Calculated properties

With r²SCAN+rVV10, we obtain for a t-HfO2 (100) slab in vacuum (P42/nmc, 8 cation layers) (uncapped and unpassivated, modeled in a 2×1 cell, hkl referred to a 3.6 × 3.6 × 5.2 Å unit cell) (remark: not checked against measurements; it may have no barrier to the lower form; only metastable) a surface stress σ_s parallel to the 10.31 Å side of the cell (+ tensile, − compressive) of 0.49 N/m, a surface stress perpendicular to the 10.31 Å cell edge (tensile positive) of 8.30 N/m and an absolute off-diagonal component of the surface stress tensor, with one axis along the 10.31 Å cell edge of 0.23 N/m.
Calculations on the aqueous cleavage of the Si-N bond of SiF3-NHSiH3 (a cluster model of silicon nitride) by HF2⁻ (1 further explicit water, etchant at 1 mol/L, associative path) with LC-ωPBE-D3(BJ)/SMD//B3LYP-D4 (remark: this method missed its lab check; the change with temperature is unreliable; with so few waters the barrier may be far off; ωB97M-V's Si-N barriers are far below those from measured etch rates) yield a base-10 logarithm of the per-bond Eyring rate in s⁻¹ at 80 °C and an etchant concentration of 1 mol L⁻¹ of 7.5.
Calculations on the Pt_i defect in tetragonal BaTiO3 (P4mm) with r²SCAN (remark: the perfect host is probably unstable at 0 K; the spin is unsure; a lower state may be missing) yield a number of unpaired spins in charge state +4 of 2, a number of unpaired spins in charge state +3 of 1, a number of unpaired spins in charge state +2 of 0.0, an on-site magnetic moment of Pt in the +4 charge state, integrated over the PAW sphere of 0.57 μB and an on-site magnetic moment of Pt in the +3 charge state, integrated over the PAW sphere of 0.38 μB.
Calculations on ZrCp adsorbed on Al-terminated D023-ZrAl3(110) with RPBE//rev-vdW-DF2 (remark: the same calculation in rev-vdW-DF2 missed its lab check) yield an E_form (ref. Zr(s), CH4(g), H2(g)) of 4.44 eV.